DFT results

## high quartz (silica), ε<sub>biax</sub> = +2% in the (0001) plane, all other strains zero
DFT-PBE results
average nearest-neighbor distance ⟨d<sub>NN</sub>⟩: 1.638 Å
distance from oxygen to the closest atom in its first coordination shell: 1.638 Å
d<sub>max</sub> from O to its first coordination shell: 1.638 Å

## trigonal Cu<sub>3</sub>In<sub>2</sub>ScO<sub>6</sub> (copper indium scandium oxide) [P-3m1, No. 164], same cell size and shape as Cu<sub>3</sub>In<sub>2</sub>AlO<sub>6</sub>
DFT-PBEsol results
average nearest-neighbor distance ⟨d<sub>NN</sub>⟩: 1.882 Å
avg. NN distance at the Sc site (6 neighbors): 2.082 Å

## tetragonal Mo<sub>2</sub>Ga<sub>5</sub> intermetallic [P4/mbm, No. 127], [100]–[001] shear strain: +5.4%
DFT-PBE results
average nearest-neighbor distance ⟨d<sub>NN</sub>⟩: 2.687 Å
distance from molybdenum to the closest atom in its first coordination shell: 2.658 Å
d<sub>max</sub> from Mo to its first coordination shell: 2.870 Å

## trigonal Zn<sub>5</sub>HgS<sub>6</sub> (zinc mercury sulfide) [P3m1, No. 156], same cell size and shape as Cd<sub>5</sub>HgS<sub>6</sub>
DFT-r2SCAN results
average nearest-neighbor distance ⟨d<sub>NN</sub>⟩: 2.500 Å
avg. NN distance at the Zn site (4 neighbors): 2.528 Å

## Al4P3As [Amm2], +2% biaxial strain in the (001) plane, other dimensions held
DFT-PBE results
average nearest-neighbor distance ⟨d<sub>NN</sub>⟩: 2.426 Å
distance from aluminum to the closest atom in its first coordination shell: 2.411 Å
d<sub>max</sub> from Al to its first coordination shell: 2.487 Å

## tetragonal ordered Ge<sub>0.2</sub>Si<sub>0.8</sub>C [I-4, No. 82], same cell size and shape as SnSi<sub>4</sub>C<sub>5</sub>
DFT-PBEsol results
average nearest-neighbor distance ⟨d<sub>NN</sub>⟩: 1.932 Å
avg. NN distance at the Ge site (4 neighbors): 2.016 Å

## HfSe<sub>2</sub> (hafnium diselenide), 2D slab, in-plane strain: -0.5%, biaxial
DFT-PBEsol results
average nearest-neighbor distance ⟨d<sub>NN</sub>⟩: 2.671 Å
height difference Δz between the highest and lowest atoms: 3.357 Å
distance from selenium to the closest atom in its first coordination shell: 2.671 Å
d<sub>max</sub> from Se to its first coordination shell: 2.671 Å

## In4Sb3P [P-43m], on the lattice of In4As3P
DFT (LDA) results
average nearest-neighbor distance ⟨d<sub>NN</sub>⟩: 2.518 Å
avg. NN distance at the Sb site (4 neighbors): 2.640 Å

## orthorhombic RuNbO<sub>4</sub> (ruthenium niobium oxide) [Cmmm, No. 65], under uniaxial strain of +3.6% in the [100] direction, other dimensions fixed
DFT (LDA) results
average nearest-neighbor distance ⟨d<sub>NN</sub>⟩: 2.000 Å
distance from ruthenium to the closest atom in its first coordination shell: 1.988 Å
d<sub>max</sub> from Ru to its first coordination shell: 2.017 Å

## BaCaHf2O6 [Amm2], on the lattice of BaSrHf2O6
DFT (LDA) results
average nearest-neighbor distance ⟨d<sub>NN</sub>⟩: 2.133 Å
avg. NN distance at the Ca site (12 neighbors): 2.875 Å

## orthorhombic AlGaPSb [I2<sub>1</sub>2<sub>1</sub>2<sub>1</sub>, No. 24], [100]–[001] shear strain: +5.4%
DFT-PBE results
average nearest-neighbor distance ⟨d<sub>NN</sub>⟩: 2.474 Å
distance from phosphorus to the closest atom in its first coordination shell: 2.419 Å
d<sub>max</sub> from P to its first coordination shell: 2.481 Å

## YSc3GaN5 [Cm], on the lattice of YSc3InN5
DFT-PBEsol results
average nearest-neighbor distance ⟨d<sub>NN</sub>⟩: 2.200 Å
avg. NN distance at the Ga site (6 neighbors): 2.285 Å

## rhombohedral SiC (silicon carbide) [R-3m, No. 166], under uniaxial strain of +1.6% in the [11-20] direction, other dimensions fixed
DFT-PBE results
average nearest-neighbor distance ⟨d<sub>NN</sub>⟩: 1.765 Å
distance from carbon to the closest atom in its first coordination shell: 1.617 Å
d<sub>max</sub> from C to its first coordination shell: 1.617 Å

## TiSeTe, 2D slab, same cell size and shape as ZrSeTe
DFT-PBE results
average nearest-neighbor distance ⟨d<sub>NN</sub>⟩: 2.676 Å
height difference Δz between the highest and lowest atoms: 3.052 Å
avg. NN distance at the Ti site (6 neighbors): 2.722 Å

## GaIn<sub>3</sub>Se<sub>3</sub>S, 2D slab, in-plane strain: +0.75%, biaxial
DFT-r2SCAN results
average nearest-neighbor distance ⟨d<sub>NN</sub>⟩: 2.551 Å
height difference Δz between the highest and lowest atoms: 5.315 Å
distance from indium to the closest atom in its first coordination shell: 2.581 Å
d<sub>max</sub> from In to its first coordination shell: 2.778 Å

## trigonal ZrHf<sub>2</sub>SSe<sub>5</sub> [P3m1, No. 156], ε<sub>biax</sub> = +1.5% in the (0001) plane, all other strains zero
PBE+D3(BJ) results
average nearest-neighbor distance ⟨d<sub>NN</sub>⟩: 2.656 Å
distance from selenium to the closest atom in its first coordination shell: 2.677 Å
d<sub>max</sub> from Se to its first coordination shell: 2.709 Å